Simulation summary

Task: estimate the DFT (PBEsol) result for As on Si's site next to a vacancy of Si in 3C-SiC (space group F-43m) (in the lowest form on its migration path) (remark: a rival form or path lies close; not checked against measurements).
Answer: relaxation volume in charge state 0 -6.5 Å³